{"compound": "Ba2SiGeO6", "space_group": "Fm-3m", "method": "DFT (LDA)", "theoretical band gap E_g [eV]": 0.2}
{"compound": "GaCuNiLa", "space_group": "R3m", "system": "under uniaxial strain of +1.5% in the [1-100] direction", "method": "DFT-HSE06", "theoretical band gap E_g [eV]": 0.0}
{"compound": "In4CuNi", "space_group": "P4/mmm", "method": "DFT-r2SCAN", "theoretical band gap E_g [eV]": 0.0}
{"compound": "Al3BP4", "space_group": "R3m", "system": "at the lattice parameters of Al3BAs4", "method": "DFT-HSE06", "theoretical band gap E_g [eV]": 1.6}